{"compound": "(11-20) hexagonal Mo2TaCN2 surface", "space_group": "P-6m2, no. 187", "system": "film 5.8 angstroms in thickness", "method": "HSE06", "DOS within ~0.2 eV of E_F [states/eV per atom]": 0.410}
{"compound": "(11-20) rhombohedral Au3BaSi surface", "space_group": "R3m, no. 160", "system": "film 16.9 angstroms in thickness", "method": "r²SCAN", "remark": "doubtful: the cells may differ in a second way, such as a distortion that only some of them made, so their differences needn't come from the stated change", "DOS within ~0.2 eV of E_F [states/eV per atom]": 0.329}
{"compound": "(110) cubic InZnScMg surface", "space_group": "F-43m, no. 216", "system": "film 16.8 angstroms in thickness", "method": "r²SCAN+SOC", "DOS within ~0.2 eV of E_F [states/eV per atom]": 0.412}
{"compound": "(001) orthorhombic InMgSr3 surface", "space_group": "Cmcm, no. 63", "system": "film 8.7 angstroms in thickness", "method": "HISS", "remark": "doubtful", "DOS within ~0.2 eV of E_F [states/eV per atom]": 0.677}
{"compound": "orthorhombic Al6Au2Pd", "space_group": "Immm, no. 71", "method": "PBEsol", "DOS within ~0.2 eV of E_F [states/eV per atom]": 0.322}
{"compound": "TaNbInC", "space_group": "P-6m2", "system": "(11-20) surface, 6.3 Å film", "method": "r²SCAN", "DOS within ~0.2 eV of E_F [states/eV per atom]": 0.516}
{"compound": "LaRhIn", "space_group": "P-62m", "system": "(10-10) surface, 13.1 Å film", "method": "HSE06", "DOS within ~0.2 eV of E_F [states/eV per atom]": 0.561}
{"compound": "(010) orthorhombic Al5Ni2Co2Ru surface", "space_group": "Amm2, no. 38", "system": "film 8.0 angstroms in thickness", "method": "PBEsol", "DOS within ~0.2 eV of E_F [states/eV per atom]": 0.666, "largest atomic spin magnetic moment [Bohr magnetons]": 0.000, "spin polarisation near the Fermi level [%]": -2.20}
{"compound": "(010) orthorhombic Zn5RhY6 surface", "space_group": "Cmmm, no. 65", "system": "film 22.2 angstroms in thickness", "method": "HSE06", "DOS within ~0.2 eV of E_F [states/eV per atom]": 0.594}
{"compound": "trigonal Ti6NO2", "space_group": "P-31m, no. 162", "method": "HSE06", "DOS within ~0.2 eV of E_F [states/eV per atom]": 0.471}
{"compound": "(001) orthorhombic Ga2NiCa surface", "space_group": "Cmcm, no. 63", "system": "film 10.3 angstroms in thickness", "method": "HSE06", "DOS within ~0.2 eV of E_F [states/eV per atom]": 0.390}
{"compound": "(110) CsCl-type AlY surface", "system": "film 7.6 angstroms in thickness", "method": "r²SCAN+rVV10", "DOS within ~0.2 eV of E_F [states/eV per atom]": 0.943}
{"compound": "(010) monoclinic CuLa6Se5 surface", "space_group": "C2/m, no. 12", "system": "film 12.7 angstroms in thickness", "method": "HSE06", "DOS within ~0.2 eV of E_F [states/eV per atom]": 0.416}
{"compound": "Ta2Pd", "space_group": "P4/nmm", "system": "(001) surface, 9.3 Å film", "method": "PBEsol", "DOS within ~0.2 eV of E_F [states/eV per atom]": 1.197}
{"compound": "Zr3Fe", "space_group": "P4/mmm", "method": "TM", "DOS within ~0.2 eV of E_F [states/eV per atom]": 1.019, "mean Fermi velocity ⟨v_F⟩ [10⁵ m/s]": 3.299, "spin polarisation near the Fermi level [%]": 3.21, "largest atomic spin magnetic moment [Bohr magnetons]": 0.963}
{"compound": "(0001) rhombohedral NiCo surface", "space_group": "R-3m, no. 166", "system": "film 8.0 angstroms in thickness", "method": "PBEsol", "DOS within ~0.2 eV of E_F [states/eV per atom]": 1.340, "spin polarisation near the Fermi level [%]": -75.64, "largest atomic spin magnetic moment [Bohr magnetons]": 1.669}
{"compound": "orthorhombic Ni3Co4Ru", "space_group": "Pmm2, no. 25", "method": "r²SCAN", "DOS within ~0.2 eV of E_F [states/eV per atom]": 0.951, "spin polarisation near the Fermi level [%]": -52.22, "largest atomic spin magnetic moment [Bohr magnetons]": 2.030}
{"compound": "tetragonal OsO2Cl2", "space_group": "I4/mmm, no. 139", "method": "HSE06+D3(BJ)", "DOS within ~0.2 eV of E_F [states/eV per atom]": 0.470, "spin polarisation near the Fermi level [%]": -49.89, "largest atomic spin magnetic moment [Bohr magnetons]": 0.292}
{"compound": "(001) monoclinic Nb10Ti surface", "space_group": "C2/m, no. 12", "system": "film 12.3 angstroms in thickness", "method": "HISS", "DOS within ~0.2 eV of E_F [states/eV per atom]": 1.032}
{"compound": "(11-20) rhombohedral Al4Cu2Ti surface", "space_group": "R3m, no. 160", "system": "film 7.0 angstroms in thickness", "method": "PBEsol", "DOS within ~0.2 eV of E_F [states/eV per atom]": 0.595}
{"compound": "Nb3C2", "space_group": "R-3c", "system": "(0001) surface, 12.5 Å film", "method": "r²SCAN+SOC", "DOS within ~0.2 eV of E_F [states/eV per atom]": 0.499}
{"compound": "IrIn", "space_group": "C2/m", "system": "(010) surface, 8.9 Å film", "method": "r²SCAN", "DOS within ~0.2 eV of E_F [states/eV per atom]": 0.676}
{"compound": "rhombohedral AgSb2Te4", "space_group": "R-3m, no. 166", "system": "2D sheet, 2 ML", "method": "r²SCAN", "DOS within ~0.2 eV of E_F [states/eV per atom]": 0.426}
{"compound": "YTiF6", "space_group": "Fm-3m", "method": "r²SCAN", "remark": "doubtful: the run may have ended in a false, metastable or unconverged electronic or spin state", "DOS within ~0.2 eV of E_F [states/eV per atom]": 0.930}
{"compound": "Zr4Ag", "space_group": "I4/mmm", "system": "(101) surface, 9.4 Å film", "method": "r²SCAN", "DOS within ~0.2 eV of E_F [states/eV per atom]": 1.143}
{"compound": "tetragonal Al5Rh4Ti", "space_group": "P4/mmm, no. 123", "method": "r²SCAN+SOC", "DOS within ~0.2 eV of E_F [states/eV per atom]": 0.317}
{"compound": "PtCo", "system": "thin film exposing the (10-10) face, thickness ~9 Å, Ni replacing the outermost Pt atoms", "method": "PBEsol", "DOS within ~0.2 eV of E_F [states/eV per atom]": 1.123, "spin polarisation near the Fermi level [%]": -56.57, "largest atomic spin magnetic moment [Bohr magnetons]": 1.948}
{"compound": "(10-10) hexagonal Al3PdMg3Ge2 surface", "space_group": "P-62m, no. 189", "system": "film 11.7 angstroms in thickness", "method": "r²SCAN", "DOS within ~0.2 eV of E_F [states/eV per atom]": 0.259}
{"compound": "(100) tetragonal InCu4Au4 surface", "space_group": "I4/m, no. 87", "system": "film 4.0 angstroms in thickness", "method": "PBEsol", "remark": "doubtful", "DOS within ~0.2 eV of E_F [states/eV per atom]": 0.351}
{"compound": "W7Cr6", "space_group": "R-3m", "system": "(10-11) surface, 12.4 Å film", "method": "HSE06", "DOS within ~0.2 eV of E_F [states/eV per atom]": 0.659}
{"compound": "Pd2Nb", "system": "thin film exposing the (010) face, thickness ~10 Å, Ni replacing the outermost Pd atoms", "method": "PBEsol", "DOS within ~0.2 eV of E_F [states/eV per atom]": 1.042}
{"compound": "(100) tetragonal RhCaSiN surface", "space_group": "P4/nmm, no. 129", "system": "film 5.8 angstroms in thickness", "method": "PBEsol", "DOS within ~0.2 eV of E_F [states/eV per atom]": 0.317}